Simulation summary

Within transition-state theory on ωB97M-V//PBE0-D3(BJ), the gas-phase reaction La(iPrCp)3 + NH3 → La(iPrCp)2(NH2) + iPrCpH (remark: not checked against measurements; the saddle lies below the separated products; the barrier from the reactants' complex may be much higher) is found to have a log10(k_obs/s⁻¹) under pseudo-first-order conditions, 100 Pa co-reactant, 200 °C of -8.5, a log10(k_obs/s⁻¹) under pseudo-first-order conditions, 100 Pa co-reactant, 300 °C of -6.6 and a log10(k_obs/s⁻¹) under pseudo-first-order conditions, 100 Pa co-reactant, 400 °C of -5.2.

Within r2SCAN+rVV10, the reaction CCTBA → CO* + C11H10Co2O5* (dissociative adsorption) on bare α-Al2O3(0001) (1.37 nm² cell) is found to have a difference in zero-point energy between the transition state and the separated reactants of -0.06 eV and a zero-point vibrational contribution to the energy of reaction, with the separated reactants as the zero of energy and the product as the final state of -0.05 eV.

Within rev-vdW-DF2, a bilayer of WSSe (Se-W-S from the bottom) on WSe2 sliding from AbA BcB to AbA CaC stacking (sites lettered from the bottom, anions in capitals, strained to a common lattice) (remark: not checked against measurements; sensitive to the choice of valence shells) is found to have an interlayer E_b (AbA CaC) of 22.21 meV/Å^2, an E_barrier for sliding from AbA CaC of 15.49 meV per unit cell, a sliding energy barrier per unit area from AbA CaC stacking of 1.678 meV/Å^2, a sliding barrier (out of AbA BcB stacking) of 15.24 meV per unit cell and a max. interlayer shear stress (initial stacking AbA CaC) of 450 MPa.

Ru_i in amorphous Al3O3N (defect charge +2, E_F at mid-gap, mean over cells (lowest-energy site in each)) was studied in DFT-r2SCAN (remark: not checked against measurements; a learned potential made the glass), where its insertion energy relative to bulk Ru equals 3.95 eV and its solution energy (atomic Ru reference) equals -2.32 eV.

Within r2SCAN+rVV10, an Al atom (in AlCl2; bonded to 2 Cl, and to 2 F of the surface) of reacted AlCl3 (split into AlCl2 (on Al and F) and Cl (on Al)) on AlN(0001) slab with three F adatoms per four first-layer Al atoms (adsorbate coverage of 1.00 per nm²) (remark: the slab has an unscreened polarization field; other products may be lower) is found to have a minimum Al–Cl bond length of 2.04 angstrom, a longest Al–Cl bond length of 2.20 angstrom, an adsorbate–substrate bond distance d(Al–F) of 1.75 angstrom and a height relative to the topmost heavy atom of the surface before adsorption of 1.0 angstrom.

W at the symmetric (11-23)[1-100] tilt GB in Ru (hcp) (substituted for Ru, areal solute concentration 1.21 atoms/nm²) was studied in r2SCAN + Landauer transport (remark: this method missed its lab check on pure metals' clean boundaries; may not be converged), where its segregation-induced change in GB specific resistance equals -0.005 fΩ m², its ASR (area-specific resistance) equals 0.645 fΩ m², its R̄ equals 52.9 % and its Landauer G/A equals 0.8205 ×10¹⁵ S/m².

Within rev-vdW-DF2, HexSH adsorbed on Mo(110), with half a layer of O in threefold hollows (2×1) (associative (non-dissociative) adsorption at 0.89 nm⁻²) (remark: not checked against measurements; at best metastable, as a reacted form is lower in r2SCAN+rVV10) is found to have an E_ads (negative for stable adsorption) of -1.43 eV.

Within TASK on r2SCAN geometries, ZnO (space group P63mc) doped with 1.2×10²¹ cm⁻³ S (2.78% of the O sublattice) (without spin-orbit coupling, periodic arrangement of neutral dopant atoms, undoped bulk r2SCAN cell dimensions) (remark: not checked against measurements) is found to have a number of free carriers per dopant atom in the host bands of 0.00.

the reaction Ta(N(CH3)2)4(NH3)* → Ta(N(CH3)2)4* + NH3* on N-terminated ε-TaN(10-11) was studied in rev-vdW-DF2, where its length of the breaking Ta-N bond in the transition state equals 2.72 angstrom, its rigid-slab imaginary frequency at the first-order saddle point, given as a positive number equals 94 cm-1, its net Bader charge of the adsorbate at the transition state equals 0.14 e and its change in forward activation energy on including zero-point energy equals -0.06 eV.

Within ωB97X-D3(BJ), the gas-phase reaction Hf(CH3O)(MeCp)2(CH3) + Si(OH)(NH2)3 → Hf(OSi(NH2)3)(MeCp)2(CH3) + CH3OH (second reactant: a molecular model of a silanol on nitride; surface modeled: silicon nitride) is found to have a ΔS_rxn at 298 K and 1 bar of -29.6 J/(mol K) and a ZPE contribution to the enthalpy of reaction of 1.2 kJ mol⁻¹.

Within ωB97X-D3(BJ), gaseous CdH2⁻ (doublet, anion of: cadmium dihydride) (remark: the ion is at best metastable) is found to have a Cd(center)–H(ligand) distance of 1.764 angstrom and an angle H-Cd-H of 137 deg.

the rhodium (211) surface with adsorbed C2H4 (surface cell area 1.07 nm²) was studied in optB88-vdW//rev-vdW-DF2, where its coverage-averaged adsorption energy at 0.9/nm², per adsorbate, negative when stable equals -1.56 eV, its coverage-averaged adsorption energy at 1.9/nm², per adsorbate, negative when stable equals -1.57 eV, its coverage-averaged adsorption energy at 2.8/nm², per adsorbate, negative when stable equals -1.57 eV, its coverage-averaged adsorption energy at 3.7/nm², per adsorbate, negative when stable equals -1.43 eV, its coverage-averaged adsorption energy at 4.7/nm², per adsorbate, negative when stable equals -1.33 eV and its coverage-averaged adsorption energy at 5.6/nm², per adsorbate, negative when stable equals -1.25 eV.